Simulation summary

We ran LAK on r2SCAN geometries on an H atom (neighbours Ga at 1.62 Å (which has 4 O), Zn at 2.05 Å (4 O); nearest O at 2.63 and 2.72 Å) at an O vacancy holding two H (charge 0; as two H on metals; the missing O was bonded to 2 Ga and 1 Zn; nearest metals Ga at 1.7 Å, Zn at 2.6 Å, Ga at 2.6 Å, Ga at 3.1 Å and Ga at 3.1 Å) in a-InGaZnO (In:Ga:Zn = 1:2:1) (remark: such values missed their lab check, which had only other elements; a learned potential made the glass; includes a lasting rearrangement of the glass) and found that its quadrupole coupling C_Q of ²H is 0.059 MHz and its field-gradient asymmetry η is 0.28. We ran DFT-r2SCAN on an H atom (neighbours Ga at 1.67 Å (which has 4 O), Ga at 1.85 Å (4 O); nearest O at 2.60 and 2.62 Å; H at 2.13 Å) at an O vacancy holding two H (charge 0; as two H on metals; the missing O was bonded to 3 Ga; nearest metals Ga at 1.9 Å, Ga at 1.9 Å, Ga at 2.1 Å, Ga at 3.1 Å and Ga at 3.6 Å) in amorphous In-Ga oxide (In:Ga = 1:5) (remark: such values missed their lab check, which had only other elements; a learned potential made the glass) and found that its quadrupole coupling C_Q of ²H is 0.066 MHz and its field-gradient asymmetry η is 0.27. We ran HSE06 on r2SCAN geometries on an H atom (of a hydroxyl; nearest O at 0.974 and 2.02 Å; its O has In at 2.23 Å (which has 6 O), In at 2.30 Å (6 O), In at 2.48 Å (6 O)) at interstitial H (charge +1; as a hydroxyl; nearest metals In at 2.6 Å, Zn at 2.7 Å, In at 2.8 Å, In at 2.8 Å and Ga at 2.9 Å) in amorphous In-Ga-Zn oxide (In:Ga:Zn = 5:1:6) (remark: such values missed their lab check, which had only other elements; a learned potential made the glass) and found that its quadrupole coupling C_Q of ²H is 0.273 MHz and its field-gradient asymmetry η is 0.02. We ran HSE06 on r2SCAN geometries on an H atom (neighbours In at 1.92 Å (which has 5 O), In at 2.01 Å (5 O); nearest O at 2.64 and 2.66 Å) at an O vacancy holding one H (charge +1; as H on metal; the missing O was bonded to 3 In and 1 Zn; nearest metals In at 2.1 Å, In at 2.2 Å, Zn at 2.6 Å, In at 2.7 Å and Zn at 2.9 Å) in a-InGaZnO (In:Ga:Zn = 3:1:1) (remark: such values missed their lab check, which had only other elements; a learned potential made the glass; the sign means little, as η is near 1) and found that its quadrupole coupling C_Q of ²H is 0.030 MHz and its field-gradient asymmetry η is 0.90.